Within PBE, an isolated sheet of palladium bromide (PdBr2) is found to have a density of states within about 0.2 eV of the Fermi level of 2.389 states/eV per atom.
Lu2IrNi in Fm-3m (on the lattice of Dy2IrNi) was studied in revPBE, where its density of states within about 0.2 eV of the Fermi level equals 0.509 states/eV per atom, its mean Fermi velocity equals 6.214 10⁵ m/s and its largest spin moment on one atom equals 0.000 μB.
Ga2B2N3As in R3m (at 1 GPa) was studied in LDA, where its density of states within about 0.2 eV of the Fermi level equals 0.094 states/eV per atom.
Within PBE, TaW in Cmmm (-3.6% biaxial strain in the (100) plane) is found to have a density of states within about 0.2 eV of the Fermi level of 0.669 states/eV per atom, a mean Fermi velocity of 6.855 10⁵ m/s, an energy relative to the unstrained cell of 53.91 meV/atom and a mean in-plane stress, positive in tension of -15.27 GPa.
NbW in Pm-3m was studied in PBE, where its density of states within about 0.2 eV of the Fermi level equals 0.628 states/eV per atom, its mean Fermi velocity equals 7.724 10⁵ m/s, its shear modulus (Hill average) equals 78.41 GPa, its Young's modulus (Hill average) equals 211.6 GPa, its elastic constant C11 equals 370.9 GPa and its elastic constant C12 equals 166.0 GPa.
InBAsBi in R3m was studied in PBE+D3(BJ), where its density of states within about 0.2 eV of the Fermi level equals 0.365 states/eV per atom and its mean Fermi velocity equals 9.278 10⁵ m/s.
Within LDA, MnFe3 in P4/mmm (-2% biaxial strain in the (110) plane) is found to have a density of states within about 0.2 eV of the Fermi level of 1.284 states/eV per atom, a mean Fermi velocity of 2.371 10⁵ m/s, a spin polarisation near the Fermi level of 45.81 % and a largest spin moment on one atom of 2.067 μB.
Within revPBE, Co6ZnGeC2 in P4/mmm is found to have a density of states within about 0.2 eV of the Fermi level of 0.577 states/eV per atom.
TaTiSi2 in Cmmm was studied in PBEsol, where its density of states within about 0.2 eV of the Fermi level equals 0.544 states/eV per atom.
An isolated sheet of TiMoSe2Te2 was studied in r2SCAN, where its density of states within about 0.2 eV of the Fermi level equals 0.465 states/eV per atom.
Within PBE+D3(BJ), 1T-titanium diselenide is found to have a density of states within about 0.2 eV of the Fermi level of 0.316 states/eV per atom and a mean Fermi velocity of 4.184 10⁵ m/s.
rock-salt indium(III) nitride in Fm-3m (-1.5% biaxial strain in the (001) plane) was studied in PBE, where its density of states within about 0.2 eV of the Fermi level equals 0.018 states/eV per atom, its energy relative to the unstrained cell equals 5.008 meV/atom and its mean in-plane stress, positive in tension equals -4.268 GPa.
Within PBEsol, MnFeNi in I4mm (+1.5% biaxial strain in the (001) plane, other dimensions held) (remark: doubtful) is found to have a density of states within about 0.2 eV of the Fermi level of 1.261 states/eV per atom, a mean Fermi velocity of 2.553 10⁵ m/s, a spin polarisation near the Fermi level of -15.46 %, a largest spin moment on one atom of 1.806 μB, an energy relative to the unstrained cell of 6.997 meV/atom and a mean in-plane stress, positive in tension of 6.840 GPa.
Li2CuAs in Fm-3m was studied in vdW-DF-cx, where its density of states within about 0.2 eV of the Fermi level equals 0.296 states/eV per atom and its mean Fermi velocity equals 5.645 10⁵ m/s.
Within PBE, TiNiSi2 in Pmn21 (+0.8% biaxial strain in the (001) plane) is found to have a density of states within about 0.2 eV of the Fermi level of 0.371 states/eV per atom.
Ti2AgCu in P4mm was studied in WC, where its density of states within about 0.2 eV of the Fermi level equals 0.577 states/eV per atom and its mean Fermi velocity equals 3.872 10⁵ m/s.